{"compound": "dilithium hexafluorozirconate (Li2ZrF6)", "space_group": "P-31m, No. 162", "method": "GW (G₀W₀@r2SCAN)", "theoretical minimum direct band gap [eV]": 11.19}
{"compound": "Mg2Zn2S3Se", "space_group": "R3m, No. 160", "method": "DFT-r2SCAN", "theoretical minimum direct band gap [eV]": 2.397}
{"compound": "Ba4Zn2PNAs2", "space_group": "Pm, No. 6", "system": "ε_biax = -1.5% in the (001) plane, all other strains zero", "method": "DFT-HSE06", "theoretical minimum direct band gap [eV]": 1.110}
{"compound": "LiFeS2", "space_group": "I-42d, No. 122", "method": "AK13", "theoretical minimum direct band gap [eV]": 1.655}